{"compound": "sinoite (Si2N2O)", "system": "ruthenium substitutional on silicon, 25% Ru", "method": "DFT-LDA", "computed HOMO-LUMO gap [eV]": 0.621}
{"compound": "chalcopyrite-type ZnGeP2", "system": "niobium substitutional on germanium, 1 in 8", "method": "HSE06 hybrid DFT", "computed HOMO-LUMO gap [eV]": 0.871, "net magnetic moment of the simulation cell (spin only) [μB]": 1, "largest local spin magnetic moment μ_spin [μB]": 0.605}
{"compound": "SnSi3", "space_group": "P-4m2", "system": "Al substituting for Sn (site 2 of 2), 16.7% Al", "method": "GGA-PBEsol", "computed HOMO-LUMO gap [eV]": 0.000}
{"compound": "Sn2GeSi3N8", "space_group": "Cm", "system": "sulfur substitutional on nitrogen (site 1 of 6), 1 in 16", "method": "GGA-PBEsol", "computed HOMO-LUMO gap [eV]": 0.000}
{"compound": "SeO2", "space_group": "Pmc2_1", "system": "bismuth substitutional on selenium (site 2 of 2), 1 in 8", "method": "CAM-B3LYP", "computed HOMO-LUMO gap [eV]": 5.216, "net magnetic moment of the simulation cell (spin only) [μB]": 1, "largest local spin magnetic moment μ_spin [μB]": 0.704}
{"compound": "wolframite-type MgMoO4", "system": "manganese substitutional on molybdenum, 1 in 4", "method": "B3LYP", "computed HOMO-LUMO gap [eV]": 2.125, "net magnetic moment of the simulation cell (spin only) [μB]": 1, "largest local spin magnetic moment μ_spin [μB]": 1.642}
{"compound": "InAl5As3Sb3", "space_group": "P3m1", "system": "neutral antisite aluminum on the antimony sublattice (site 3 of 3), 36-atom cell", "method": "DFT-LDA", "remark": "doubtful: the moment doesn't fit the electron count, so bands are partly filled on this k-mesh", "computed HOMO-LUMO gap [eV]": 0.000}
{"compound": "NpAl3", "space_group": "Pm-3m", "system": "neutral antisite neptunium on the aluminum sublattice, 32-atom cell", "method": "GGA-PBEsol", "computed HOMO-LUMO gap [eV]": 0.000}
{"compound": "ferroelectric LiNbO3", "system": "zinc substitutional on niobium, 1 in 8", "method": "B3PW91", "computed HOMO-LUMO gap [eV]": 2.320, "net magnetic moment of the simulation cell (spin only) [μB]": 3, "largest local spin magnetic moment μ_spin [μB]": 0.725}
{"compound": "MgCd2Hg2Te5", "space_group": "Cm", "system": "gold substitutional on cadmium (site 2 of 2), 1 in 6", "method": "optB86b-vdW", "computed HOMO-LUMO gap [eV]": 0.000}
{"compound": "Li2MnTeO6", "space_group": "R3", "system": "phosphorus substitutional on oxygen (site 2 of 2), 8.33% P", "method": "HSE12", "computed HOMO-LUMO gap [eV]": 0.827, "net magnetic moment of the simulation cell (spin only) [μB]": 7, "largest local spin magnetic moment μ_spin [μB]": 3.221}
{"compound": "chalcopyrite ZnSnP2", "space_group": "I-42d", "system": "iron substitutional on tin, 1 in 8", "method": "r2SCAN meta-GGA", "computed HOMO-LUMO gap [eV]": 0.000}
{"compound": "In2GaPAs2", "space_group": "P3m1", "system": "aluminum substitutional on indium (site 3 of 4), 1 in 12", "method": "GGA-PBEsol", "computed HOMO-LUMO gap [eV]": 0.000}
{"compound": "In3GaAs3Sb", "space_group": "Amm2", "system": "neutral Ga-on-In antisite (next to 4 As), 32-atom cell", "method": "GGA-PBEsol", "computed HOMO-LUMO gap [eV]": 0.000}
{"compound": "zinc-blende HgTe", "system": "bismuth substitutional on tellurium, 1 in 16", "method": "r2SCAN meta-GGA", "computed HOMO-LUMO gap [eV]": 0.000}
{"compound": "zircon-type LuVO4", "space_group": "I4_1/amd", "system": "tungsten substitutional on lutetium, 1 in 6", "method": "DD-RSH-CAM", "computed HOMO-LUMO gap [eV]": 2.724, "net magnetic moment of the simulation cell (spin only) [μB]": 3, "largest local spin magnetic moment μ_spin [μB]": 1.079}
{"compound": "RbAcIn2Br6", "space_group": "R3", "system": "zinc substitutional on indium (site 1 of 2), 1 in 6", "method": "B3PW91", "computed HOMO-LUMO gap [eV]": 1.520, "net magnetic moment of the simulation cell (spin only) [μB]": 1, "largest local spin magnetic moment μ_spin [μB]": 0.361}
{"compound": "TeSO4", "space_group": "Cc", "system": "nitrogen substitutional on oxygen (site 2 of 4), 1 in 16", "method": "GGA-PBEsol", "computed HOMO-LUMO gap [eV]": 0.498}
{"compound": "In2Ga3As3Sb2", "space_group": "Cm", "method": "LAK", "computed HOMO-LUMO gap [eV]": 0.168}
{"compound": "Lu2Si2O7", "space_group": "C2/m", "system": "lithium substitutional on silicon, 1 in 6", "method": "DD-r2SCANH", "computed HOMO-LUMO gap [eV]": 3.036, "net magnetic moment of the simulation cell (spin only) [μB]": 3, "largest local spin magnetic moment μ_spin [μB]": 0.801}
{"compound": "Hg3ZnS2Se2", "space_group": "Cmm2", "system": "neutral zinc vacancy, 32-atom cell", "method": "DFT-LDA", "computed HOMO-LUMO gap [eV]": 0.000}
{"compound": "CsOsNO3", "space_group": "Pnma", "system": "fluorine substitutional on oxygen (3-fold site), 1 in 12", "method": "CAM-B3LYP", "computed HOMO-LUMO gap [eV]": 5.834, "net magnetic moment of the simulation cell (spin only) [μB]": 1, "largest local spin magnetic moment μ_spin [μB]": 0.319}
{"compound": "AgAsS", "space_group": "Pnma", "method": "r2SCAN+D3(BJ)", "computed HOMO-LUMO gap [eV]": 0.109}
{"compound": "Na2AgTlF6", "space_group": "R3", "system": "neutral thallium vacancy, 40-atom cell", "method": "DFT-LDA", "computed HOMO-LUMO gap [eV]": 0.091}